Calculated properties

hybrid DFT (HSE06) gives a Sc dopant on a Hf site next to an O vacancy in HZO (space group Pc, no. 7) (O site, 2 Hf + 2 Zr neighbours at a mean 2.19 Å, net moment 1 μB at charge 0 and 0 μB at charge -1, metastable form at charge 0) (remark: such energies were too low in their lab check) an Eem for electron capture at q = 0 (vertical, if radiative) of 0.63 eV and a vertical photoionisation energy for electron release from charge state -1 of 2.47 eV.